[r2SCAN+rVV10] BeF2 [R-3m], (0001) surface (remark: may be polar): surface energy per unit area = 1.38 J/m2
[r²SCAN] VWC2 (10-12) [P63/mmc]: surface energy per unit area = 2.86 J/m2
[r²SCAN] Hf2OsSi2 (001) [P4/mbm]: surface energy per unit area = 2.65 J/m2
[r²SCAN] LaCuSb2 (001) [P4/nmm]: surface energy per unit area = 0.38 J/m2
[r2SCAN+rVV10] tin tetrachloride (SnCl4) [P21/c], (21-2) surface plane: surface energy per unit area = 0.11 J/m2
[r²SCAN] scheelite-type lead molybdate (123): surface energy per unit area = 0.33 J/m2
[r²SCAN] Co2B [I4/mcm], (001) surface: surface energy per unit area = 2.79 J/m2
[r²SCAN] ordered Ba0.125Sr0.875ZnO2 (10-1) [Pm]: surface energy per unit area = 0.93 J/m2
[r²SCAN] YMgWO5 (100) [Pbam]: surface energy per unit area = 0.89 J/m2
[r²SCAN] FeAu6HgBi4Sb12 (0001) [R-3]: surface energy per unit area = 0.53 J/m2
[r²SCAN] YCu4Al8 (111) [I4/mmm]: surface energy per unit area = 1.28 J/m2
[r2SCAN+rVV10] spinel magnesium indium selenide (311): surface energy per unit area = 0.60 J/m2